Computed values

| Compound | Symmetry | Functional | Shear modulus [GPa] | E [GPa] | ν | Density [g/cc] | Hydrostatic bulk modulus [GPa] | Universal anisotropic index |
|---|---|---|---|---|---|---|---|---|
| Sc₃CS₂ | Immm, No. 71 | r²SCAN | 87.4 | 210 | 0.20 | 3.63 | 117 | 0.13 |